ZnCaBa<sub>2</sub> (Cmm2) was studied in BEEF-vdW, where its mean atomic volume equals 43.2 Å^3/atom. Within DFT (PBEsol), GaAu<sub>2</sub>Mn (Fm-3m) (+2.4% uniaxial strain along [110]) is found to have a lowest ω<sub>opt</sub>(Γ) (< 0 if imaginary) of 77.73 cm^-1. Pd<sub>2</sub>SrP<sub>2</sub> (P4/mmm) was studied in LAK, where its formation energy per atom equals -0.80 eV per atom. GaZnSr (P6<sub>3</sub>/mmc) was studied in DFT (r2SCAN), where its formation energy per atom equals -0.41 eV per atom. NbLu<sub>3</sub>N<sub>4</sub> (Cmmm) (on the lattice of Sc3NbN4) was studied in DFT (PBEsol), where its calculated VBM–CBM gap equals 0.00 eV. Zn<sub>2</sub>Be<sub>2</sub>SeTe<sub>3</sub> (Cm) was studied in DFT (r2SCAN), where its hole effective mass m<sub>h</sub>* harmonically averaged over directions equals 0.293 mₑ. Within r²SCAN+rVV10, Sc2Ti3N4 (P-3m1) (remark: doubtful) is found to have a DOS within ~0.2 eV of E<sub>F</sub> of 0.385 states/eV per atom. ZnHg<sub>3</sub>CdSTe<sub>4</sub> (Cm) was studied in MACE-MPA-0 (machine-learned potential), where its Hill-averaged shear modulus G<sub>H</sub> equals 14.87 GPa, its E<sub>VRH</sub> equals 39.33 GPa, its highest Γ-point phonon frequency of the simulation cell equals 242.8 cm^-1, its enthalpy of mixing ΔH<sub>mix</sub> from the Cm end members Cd<sub>4</sub>ZnSTe<sub>4</sub> and Hg<sub>4</sub>ZnSTe<sub>4</sub> equals -10.21 meV atom⁻¹, its Hill-averaged Poisson ratio equals 0.322 and its isotropic aggregate V<sub>P</sub> equals 2.926 km/s. NiCoMg<sub>4</sub>O<sub>6</sub> (C2/m) was studied in rigid-ion Morse (force field), where its mean atomic volume equals 9.5 Å^3/atom. Within DFT (PBEsol), KGeTaO5 (C2/c) is found to have a lowest ω<sub>opt</sub>(Γ) (< 0 if imaginary) of 80.12 cm^-1, a relative permittivity ε<sub>r</sub> (electronic contribution, averaged over directions) of 4.084 and a mean long-wavelength refractive index of 2.021. Ni<sub>6</sub>CuNb (Cmmm) (at 8 GPa) was studied in DFT (r2SCAN), where its lattice constant a equals 5.039 Å, its b equals 6.928 Å, its c equals 5.045 Å, its density equals 9.592 g/cm^3, its mean nearest-neighbor separation equals 2.460 Å and its smallest first-neighbour distance of copper equals 2.463 Å. Within DFT (r2SCAN), Al<sub>2</sub>TiSr<sub>3</sub>O<sub>9</sub> (P-3m1) is found to have a formation energy per atom of -3.06 eV per atom. LiNaSe (P4/nmm) was studied in DFT (r2SCAN), where its mean atomic volume equals 19.9 Å^3/atom. Within DFT (PBEsol), Zn<sub>3</sub>MgO<sub>4</sub> (I4/mmm) is found to have a median optical transition energy E<sub>med</sub> of 7.730 eV. Within DFT (PBEsol), Mg<sub>2</sub>Rh<sub>6</sub>CaSr<sub>3</sub> (R3m) is found to have a formation energy per atom of -0.26 eV per atom. rock-salt InAs (Fm-3m) (+2% biaxial strain in the (001) plane) was studied in DFT (PBEsol), where its lowest ω<sub>opt</sub>(Γ) (< 0 if imaginary) equals 92.80 cm^-1. Ni<sub>4</sub>ZnZr (F-43m) (at 2.5 GPa) was studied in PET-OMat-S (machine-learned potential), where its mean atomic volume equals 12.7 Å^3/atom. Ga<sub>6</sub>N<sub>2</sub>PAs<sub>3</sub> (P3m1) was studied in hybrid DFT (HSE06) (remark: doubtful: it includes the strain energy of another functional's geometry), where its formation energy per atom equals -0.21 eV per atom. cubic boron nitride (-1% uniaxial strain along [111]) was studied in PET-OMat-S+D3(BJ) (machine-learned potential), where its Tr(κ<sub>L</sub>)/3 at 300 K equals 841.2 W m⁻¹ K⁻¹, its lattice thermal conductivity perpendicular to the c axis at 300 K equals 824.0 W m⁻¹ K⁻¹, its lattice thermal conductivity parallel to c (300 K) equals 875.6 W m⁻¹ K⁻¹ and its mean phonon thermal conductivity κ<sub>ph</sub> at 300 K, excluding phonon-isotope scattering equals 1712 W m⁻¹ K⁻¹. When unstrained BN (cubic, F-43m) is measured, the thermal conductivity is 749 W/(m K) (300 K). When unstrained BN (zinc blende, F-43m) is measured, the thermal conductivity is 7.4 W/(cm K), or 740 W/(m K) (300 K, highest experimentally achieved). When unstrained BN (zincblende, F-43m) is measured, the thermal conductivity is 760 W/(m K) (298 K). Ba<sub>2</sub>TeBr<sub>2</sub> (R-3m) was studied in r²SCAN+D3(BJ), where its density equals 4.422 g/cm^3, its mean nearest-neighbor separation equals 3.281 Å and its avg. distance from Ba to its 6 NNs equals 3.369 Å. Within DFT (r2SCAN), TlAlSc<sub>2</sub> (Fm-3m) is found to have a lowest ω<sub>opt</sub>(Γ) (< 0 if imaginary) of 138.2 cm^-1. Within SevenNet-0 (machine-learned potential), scandium tantalate (I4<sub>1</sub>md) is found to have a Hill-averaged shear modulus G<sub>H</sub> of 81.35 GPa, an E<sub>VRH</sub> of 213.2 GPa, a c<sub>11</sub> of 372.9 GPa, a c<sub>12</sub> of 32.17 GPa, a c<sub>13</sub> of 134.0 GPa and a c<sub>33</sub> of 356.5 GPa. InAuS<sub>2</sub> (P4<sub>2</sub>/m) was studied in DFT (PBEsol), where its bulk modulus equals 9 GPa. RhCuAl2 (P4/mmm) was studied in DFT (r2SCAN), where its DOS within ~0.2 eV of E<sub>F</sub> equals 0.276 states/eV per atom and its mean Fermi velocity ⟨v<sub>F</sub>⟩ equals 7.600 10⁵ m/s.